DFT results

the aqueous cleavage of the Mo-O bond of MoO2(OH)-OMoO2OH (a cluster model of MoO3) by H3PO4, 3 further explicit waters, etchant at 1 mol/L, a path on which the metal first binds the new group
functional: ωB97M-V/SMD//B3LYP-D4
remark: this method missed its lab check; includes the metal's uptake of water; the metal may hold too few waters; forms with a further bridge, which can be much lower, were left out
TS1 electronic energy relative to infinitely separated reactants (Mo-O bond forming, H transferring): -52.1 kJ mol⁻¹
Eel(intermediate) − Eel(separated reactants) with the bond intact and a new non-H2O ligand on the metal: -98.8 kJ mol⁻¹
second-step (Mo–O bond scission) transition-state electronic energy relative to the reactants at infinite separation: -51.8 kJ mol⁻¹
electronic energy ΔE of the product complex referenced to the free reactants: -76.6 kJ mol⁻¹

bixbyite Sc₂O₃, F replacing O (F_O), N↑ − N↓ equivalent to 1 μB at q = 0 and 0 μB at q = -1
functional: DD-r2SCAN + one-dimensional multiphonon theory with HSE06 coupling
remark: such values missed their lab check badly, and real capture can be far faster
direct MPE electron capture cross section at 300 K (initial charge 0): 8.5e-16 cm²